When La2RhIrSn4 (Amm2) is calculated with r2SCAN meta-GGA, the absorptive part ε2 of the interband dielectric function averaged from 800 to 2500 nm is 22. When Bi₅KTi₃ (P6/mmm) is calculated with r²SCAN+rVV10, the absorptive part ε2 of the interband dielectric function averaged from 800 to 2500 nm is 17. When Au₅Zr₃ (P4/mmm) is calculated with r2SCAN meta-GGA, the absorptive part ε2 of the interband dielectric function averaged from 800 to 2500 nm is 30. When La₃N₃Ni₂P₂ (I4/mmm) is calculated with r2SCAN meta-GGA, the absorptive part ε2 of the interband dielectric function averaged from 800 to 2500 nm is 6.6. When Ag₂RuZn₅ (I4/mmm) is calculated with r2SCAN meta-GGA, the absorptive part ε2 of the interband dielectric function averaged from 800 to 2500 nm is 32. When Sn₂Zr₃ (P4/mbm) is calculated with r2SCAN meta-GGA, the absorptive part ε2 of the interband dielectric function averaged from 800 to 2500 nm is 27. We ran r2SCAN meta-GGA on BSc₂SnZr (P4/mmm) and found that its absorptive part ε2 of the interband dielectric function averaged from 800 to 2500 nm is 8.8. When Ga₂MgRh₃ (P3̄m1) is calculated with r2SCAN meta-GGA, the absorptive part ε2 of the interband dielectric function averaged from 800 to 2500 nm is 23. When CCaGe₂Mo₂ (P4/mmm) is calculated with r2SCAN meta-GGA, the absorptive part ε2 of the interband dielectric function averaged from 800 to 2500 nm is 24. We ran r2SCAN meta-GGA on FePd₂Pt₅ (I4/mmm) and found that its absorptive part ε2 of the interband dielectric function averaged from 800 to 2500 nm is 79. We ran r2SCAN meta-GGA on Ba₂Ge₃Pd (Fmmm) and found that its absorptive part ε2 of the interband dielectric function averaged from 800 to 2500 nm is 20. We ran r²SCAN+rVV10 on PrSbTe (P4/nmm) and found that its absorptive part ε2 of the interband dielectric function averaged from 800 to 2500 nm is 10.